Calculated properties

amorphous HfO2-Nb2O5-ZnO (molar ratio 61.6:16.3:22.1); r²SCAN+rVV10 (remark: a learned potential made the glass); density 7.473 g/cm³; Young's modulus 122 GPa; mean coordination of the cations 5.95; mean bond length 2.060 Å; formation energy -3.17 eV/atom
amorphous TiO2-GeO2-La2O3 (molar ratio 45.2:41.8:13); r2SCAN meta-GGA (remark: a learned potential made the glass); static dielectric constant 19.0
amorphous SiO2-ZnO-P2O5 (molar ratio 83.3:12.5:4.2); r2SCAN meta-GGA (remark: a learned potential made the glass); static dielectric constant 4.43
amorphous Ta2O5-BaO (molar ratio 43.9:56.1); r²SCAN+rVV10 (remark: a learned potential made the glass); density 6.738 g/cm³; Young's modulus 57.6 GPa; mean coordination of the cations 6.43; mean bond length 2.354 Å; formation energy -3.20 eV/atom
amorphous Se72Ge22In6; r²SCAN with HSE06's shift (remark: a learned potential made the glass); refractive index at 1550 nm 2.507
amorphous Al2O3-SrO-SiO2 (molar ratio 41.8:44:14.2); r²SCAN with HSE06's shift (remark: a learned potential made the glass); theoretical Tauc gap 5.45 eV; refractive index at 633 nm 1.651
amorphous Se42As39S19; r2SCAN meta-GGA (remark: a learned potential made the glass); static dielectric constant 9.77
amorphous S42Te38Ge20; r²SCAN with HSE06's shift (remark: a learned potential made the glass; this method failed a lab check: Tauc gap, between like materials); theoretical Tauc gap 1.04 eV
amorphous C15N39Si46 (2.972 g/cc); r2SCAN meta-GGA (remark: a learned potential made the glass); static dielectric constant 10.5
amorphous Ge39Se39As22; r2SCAN meta-GGA (remark: a learned potential made the glass); static dielectric constant 18.9
amorphous Zr64Y20Hf16 oxynitride with 50% N; r2SCAN meta-GGA (remark: a learned potential made the glass); static dielectric constant 25.5
amorphous Si0.65Ca0.35O1.02N0.42; r²SCAN with HSE06's shift (remark: a learned potential made the glass); theoretical Tauc gap 5.47 eV; refractive index at 633 nm 1.735
amorphous Si74Y26 oxynitride with 5% N; HSE06 hybrid DFT (remark: a learned potential made the glass); theoretical gap with tail states 5.19 eV
Co78B22 glass; r2SCAN meta-GGA (remark: a learned potential made the glass); density 8.320 g/cm³; mean coordination 12.2; mean bond length 2.393 Å; formation energy 0.0293 eV/atom
amorphous Se69S24Ge7; r2SCAN meta-GGA (remark: a learned potential made the glass); static dielectric constant 7.03
amorphous Ti36Ta32La18Ba14 oxide; r²SCAN+rVV10 (remark: a learned potential made the glass); density 6.020 g/cm³; Young's modulus 87.1 GPa; mean coordination of the cations 6.32; mean bond length 2.241 Å; formation energy -3.36 eV/atom